[r2SCAN meta-GGA] amorphous In-Ga-Zn oxide (In:Ga:Zn = 1:1:4), 12 non-hydroxyl O atoms (those within 4 Å of the defect) at interstitial H (charge -1; as a hydroxyl; nearest metals Zn at 2.3 Å, Zn at 2.5 Å, Zn at 2.5 Å, Zn at 2.6 Å and Ga at 2.9 Å) (remark: not checked against measurements; a learned potential made the glass; it may ionize in a larger cell; metals trap two of the electrons, and in HSE06 such forms are almost never as stable as charge +1; includes a lasting rearrangement of the glass; without the cell's charged background, about 0.2 eV higher per unit of positive charge): average defect-induced change in the initial-state O 1s binding energy of the same atoms = -0.11 eV
[r2SCAN meta-GGA] amorphous ternary oxide containing gallium and zinc in a mole ratio of 1 to 1, 12 non-hydroxyl O atoms (those within 4 Å of the defect) at interstitial H (charge +1; as a hydroxyl; nearest metals Ga at 2.4 Å, Zn at 2.6 Å, Ga at 2.7 Å, Zn at 2.9 Å and Ga at 3.1 Å) (remark: not checked against measurements; a learned potential made the glass; without the cell's charged background, about 0.2 eV higher per unit of positive charge): average defect-induced change in the initial-state O 1s binding energy of the same atoms = 0.07 eV
[r2SCAN meta-GGA] non-crystalline In–Ga–Zn oxide with [In]:[Ga]:[Zn] = 2:1:3, 20 non-hydroxyl O atoms (those within 4 Å of the defect) at an O vacancy with two H 3.6 and 3.9 Å away (charge +2; as one H on metal and a hydroxyl; the missing O was bonded to 1 In and 3 Zn; the metals nearest to the vacant site are Zn at 1.7 Å, Zn at 2.2 Å, Zn at 2.2 Å, In at 2.5 Å and Zn at 3.0 Å) (remark: not checked against measurements; a learned potential made the glass; without the cell's charged background, about 0.2 eV higher per unit of positive charge): average defect-induced change in the initial-state O 1s binding energy of the same atoms = 0.12 eV
[r2SCAN meta-GGA] amorphous ternary oxide containing indium and gallium in a mole ratio of 2 to 1, 10 O atoms (those within 4 Å of the defect) at interstitial H (charge -1; as H on metal; nearest metals In at 1.8 Å, In at 2.3 Å, Ga at 2.5 Å, In at 3.2 Å and Ga at 3.5 Å) (remark: not checked against measurements; a learned potential made the glass; usually not the lowest form at this charge; without the cell's charged background, about 0.2 eV higher per unit of positive charge): average defect-induced change in the initial-state O 1s binding energy of the same atoms = -0.14 eV
[r2SCAN meta-GGA] amorphous ternary oxide containing gallium and zinc in a mole ratio of 1 to 5, 13 O atoms (those within 4 Å of the defect) at an O vacancy holding one H (charge -1; as H on metal; the missing O was bonded to 1 Ga and 2 Zn; nearest metals Ga at 1.5 Å, Zn at 1.5 Å, Zn at 1.9 Å, Zn at 3.1 Å and Zn at 3.2 Å) (remark: not checked against measurements; a learned potential made the glass; it may ionize in a larger cell; metals trap two of the electrons, and in HSE06 such forms are almost never as stable as charge +1; without the cell's charged background, about 0.2 eV higher per unit of positive charge): average defect-induced change in the initial-state O 1s binding energy of the same atoms = -0.09 eV
[r2SCAN meta-GGA] amorphous ternary oxide containing indium and gallium in a mole ratio of 1 to 5, 108 O atoms, defect-free, quenched sample 8 (remark: not checked against measurements; a learned potential made the glass): mean O 1s core-level binding-energy shift in the initial-state approximation for the 50 sites bonded to 3 Ga, with respect to the mean of all O sites = 0.05 eV, mean O 1s core-level binding-energy shift in the initial-state approximation for the 4 sites bonded to 4 Ga, with respect to the mean of all O sites = 0.25 eV, mean O 1s core-level binding-energy shift in the initial-state approximation for the 6 sites coordinated by 2 In and 1 Ga, referenced to the mean of all O sites = -0.50 eV, mean O 1s core-level binding-energy shift in the initial-state approximation for the 3 sites coordinated by 2 In and 2 Ga, referenced to the mean of all O sites = 0.34 eV, mean O 1s core-level binding-energy shift in the initial-state approximation for the 38 sites coordinated by 1 In and 2 Ga, referenced to the mean of all O sites = -0.01 eV, mean O 1s core-level binding-energy shift in the initial-state approximation for the 3 sites coordinated by 1 In and 3 Ga, referenced to the mean of all O sites = -0.11 eV
[r2SCAN meta-GGA] amorphous ternary oxide containing indium and zinc in a mole ratio of 1 to 2, 84 O atoms, defect-free, quenched sample 4 (remark: not checked against measurements; a learned potential made the glass): mean O 1s core-level binding-energy shift in the initial-state approximation for the 6 sites coordinated by 2 In and 1 Zn, referenced to the mean of all O sites = -0.16 eV, mean O 1s core-level binding-energy shift in the initial-state approximation for the 27 sites coordinated by 2 In and 2 Zn, referenced to the mean of all O sites = 0.04 eV, mean O 1s core-level binding-energy shift in the initial-state approximation for the 4 sites coordinated by 3 In and 1 Zn, referenced to the mean of all O sites = 0.06 eV, mean O 1s core-level binding-energy shift in the initial-state approximation for the 3 sites bonded to 4 In, with respect to the mean of all O sites = 0.27 eV, mean O 1s core-level binding-energy shift in the initial-state approximation for the 5 sites coordinated by 1 In and 2 Zn, referenced to the mean of all O sites = -0.46 eV, mean O 1s core-level binding-energy shift in the initial-state approximation for the 28 sites coordinated by 1 In and 3 Zn, referenced to the mean of all O sites = 0.02 eV
[r2SCAN meta-GGA] non-crystalline In–Ga–Zn oxide with [In]:[Ga]:[Zn] = 2:3:1, 13 O atoms (those within 4 Å of the defect) at an O vacancy (charge 0; the missing O was bonded to 2 In, 1 Ga and 1 Zn; nearest metals Zn at 1.4 Å, In at 1.8 Å, In at 2.3 Å, Ga at 2.7 Å and Ga at 3.8 Å) (remark: not checked against measurements; a learned potential made the glass): average defect-induced change in the initial-state O 1s binding energy of the same atoms = -0.09 eV
[r2SCAN meta-GGA] non-crystalline In–Ga–Zn oxide with [In]:[Ga]:[Zn] = 5:1:6, 13 non-hydroxyl O atoms (those within 4 Å of the defect) at interstitial H (charge +1; as a hydroxyl; nearest metals Ga at 2.4 Å, In at 2.6 Å, Zn at 2.9 Å, In at 3.1 Å and In at 3.2 Å) (remark: not checked against measurements; a learned potential made the glass; without the cell's charged background, about 0.2 eV higher per unit of positive charge): average defect-induced change in the initial-state O 1s binding energy of the same atoms = -0.06 eV
[PBEsol on r²SCAN geometries] amorphous Al2O3 between Pt(111) electrodes, model's 9 O atoms bonded to two Al and one Pt in the amorphous Al2O3 in a stack (remark: atoms' shifts narrowly missed their lab check; one small model of the interface; the shift's zero is unsure by a few tenths of an eV): average initial-state O 1s core-level shift relative to the mean line in amorphous Al2O3 3 to 5.5 Å from the metal = 0.52 eV, O 1s ΔBE (initial state, min) vs. the a-Al2O3 average at 3–5.5 Å from the metal = 0.16 eV, upper end of the range of initial-state O 1s XPS shifts relative to the mean line 3 to 5.5 Å away from the metal in amorphous Al2O3 = 0.89 eV
[r2SCAN meta-GGA] underdense amorphous InGaZnO4 of density 5.24 g/cm³, 14 O atoms (those within 4 Å of the defect) at an O vacancy holding one H (charge -1; as H on metal; the missing O was bonded to 1 In, 1 Ga and 1 Zn; nearest metals Ga at 1.5 Å, Zn at 1.7 Å, In at 2.3 Å, Zn at 3.0 Å and Zn at 3.3 Å) (remark: not checked against measurements; a learned potential made the glass; it may ionize in a larger cell; metals trap two of the electrons, and in HSE06 such forms are almost never as stable as charge +1; without the cell's charged background, about 0.2 eV higher per unit of positive charge): average defect-induced change in the initial-state O 1s binding energy of the same atoms = -0.19 eV
[r2SCAN meta-GGA] amorphous ternary oxide containing indium and gallium in a mole ratio of 1 to 2, 14 non-hydroxyl O atoms (those within 4 Å of the defect) at interstitial H (charge -1; as a hydroxyl; nearest metals In at 2.5 Å, In at 2.5 Å, In at 2.5 Å, Ga at 2.9 Å and Ga at 3.1 Å) (remark: not checked against measurements; a learned potential made the glass; metals trap two of the electrons, and in HSE06 such forms are almost never as stable as charge +1; includes a lasting rearrangement of the glass; without the cell's charged background, about 0.2 eV higher per unit of positive charge): average defect-induced change in the initial-state O 1s binding energy of the same atoms = 0.13 eV
[r2SCAN meta-GGA] non-crystalline In–Ga–Zn oxide with [In]:[Ga]:[Zn] = 10:1:1, 10 O atoms (those within 4 Å of the defect) at an O vacancy (charge +2; the missing O was bonded to 4 In; nearest metals In at 2.1 Å, In at 2.2 Å, In at 2.5 Å, In at 2.6 Å and Zn at 3.4 Å) (remark: not checked against measurements; a learned potential made the glass; without the cell's charged background, about 0.2 eV higher per unit of positive charge): average defect-induced change in the initial-state O 1s binding energy of the same atoms = 0.23 eV
[r2SCAN meta-GGA] amorphous ternary oxide containing indium and zinc in a mole ratio of 2 to 1, 13 O atoms (those within 4 Å of the defect) at interstitial H (charge -1; as H on metal; nearest metals In at 1.8 Å, In at 1.9 Å, Zn at 2.6 Å, In at 3.2 Å and Zn at 3.5 Å) (remark: not checked against measurements; a learned potential made the glass; usually not the lowest form at this charge; without the cell's charged background, about 0.2 eV higher per unit of positive charge): average defect-induced change in the initial-state O 1s binding energy of the same atoms = -0.08 eV
[r2SCAN meta-GGA] amorphous ternary oxide containing indium and zinc in a mole ratio of 1 to 1, 13 O atoms (those within 4 Å of the defect) at an O vacancy holding one H (charge +1; as H on metal; the missing O was bonded to 1 In and 2 Zn; nearest metals Zn at 1.7 Å, Zn at 1.9 Å, In at 2.2 Å, Zn at 3.3 Å and Zn at 3.5 Å) (remark: not checked against measurements; a learned potential made the glass; without the cell's charged background, about 0.2 eV higher per unit of positive charge): average defect-induced change in the initial-state O 1s binding energy of the same atoms = 0.18 eV
[r2SCAN meta-GGA] non-crystalline In–Ga–Zn oxide with [In]:[Ga]:[Zn] = 2:1:2, 12 O atoms (those within 4 Å of the defect) at an O vacancy holding one H (charge +1; as H on metal; the missing O was bonded to 1 In and 3 Zn; nearest metals Zn at 1.9 Å, Zn at 2.3 Å, Zn at 2.5 Å, In at 2.8 Å and Zn at 3.8 Å) (remark: not checked against measurements; a learned potential made the glass; without the cell's charged background, about 0.2 eV higher per unit of positive charge): average defect-induced change in the initial-state O 1s binding energy of the same atoms = -0.05 eV